Simulation summary

| compound | symmetry | system | functional | bulk modulus [GPa] |
|---|---|---|---|---|
| orthorhombic NTi2Zr | Cmmm, orthorhombic | - | PET-OMAD-S (machine-learned potential) | 122 |
| orthorhombic CoFePd | Pnma, orthorhombic | - | GGA-PBEsol | 199 |
| rhombohedral CrN4TiV2 | R3m, rhombohedral | - | PET-OMat-S (machine-learned potential) | 263 |
| trigonal Ni2PtRu7 | P3m1, trigonal | - | PET-OMat-S (machine-learned potential) | 264 |
| tetragonal InLiPtZr | P4/nmm, tetragonal | - | MACE-MPA-0 (machine-learned potential) | 91 |
| Sc2In2AlN5 | R3m | R3m order with 12% unlike pairs | MACE-MPA-0 (machine-learned potential) | 195 |
| hexagonal Ni3Pt2Y3 | P-62m, hexagonal | - | SevenNet-0 (machine-learned potential) | 121 |
| rhombohedral Bi2KO6Ru | R3, rhombohedral | - | SevenNet-l3i5 (machine-learned potential) | 66 |